DFT results

tetragonal Al2IrRu3Ta2(110) slab (space group P4mm, No. 99), 8.7 Å thick layer by GGA-PBEsol => γ_surf 2.34 J m⁻²
rhombohedral trinickel disulphide(0001) slab, 4.7 Å thick layer by r²SCAN => γ_surf 1.44 J m⁻²
trigonal ordered Cd0.75Hg0.25Te(11-20) slab (space group P3m1, No. 156), 11.5 Å thick layer by PET-OMAD-S+D3(BJ) (machine-learned potential) => γ_surf 0.43 J m⁻²
hexagonal Ti2Ge(10-10) slab (space group P-62m, No. 189), 11.9 Å thick layer by r²SCAN+SOC (remark: doubtful: it includes the strain energy of another functional's geometry) => γ_surf 2.28 J m⁻²
orthorhombic Sc2SbSe(001) slab (space group Pmmn, No. 59), 13.8 Å thick layer by LDA (remark: doubtful: it includes the strain energy of another functional's geometry) => γ_surf 1.14 J m⁻²
tetragonal La2BaO2(101) slab (space group I4/mmm, No. 139), 8.1 Å thick layer by MACE-MPA-0 (machine-learned potential) => γ_surf 0.43 J m⁻²
WC-type hafnium monosulfide(11-20) slab (space group P-6m2, No. 187), 10.1 Å thick layer by LDA (remark: doubtful: it includes the strain energy of another functional's geometry) => γ_surf 2.21 J m⁻²
tetragonal Au4Nb(101) slab (space group I4/m, No. 87), 10.5 Å thick layer by HSE (remark: doubtful: it includes the strain energy of another functional's geometry) => γ_surf 1.36 J m⁻²
orthorhombic Cd2Ba(110) slab (space group Imma, No. 74), 6.6 Å thick layer by PET-MAD-S 1.6 (machine-learned potential) => γ_surf 0.66 J m⁻²
monoclinic Nb2Ti2C3(001) slab (space group C2/m, No. 12), 10.5 Å thick layer by PET-OMat-S (machine-learned potential) => γ_surf 2.03 J m⁻²
hexagonal CoRu2(11-20) slab (space group P-6m2, No. 187), 4.0 Å thick layer by GGA-PBEsol => γ_surf 3.33 J m⁻²
Hf2CSn (space group R3m), (11-20) surface, 6.6 Å film by SevenNet-0 (machine-learned potential) => γ_surf 1.72 J m⁻²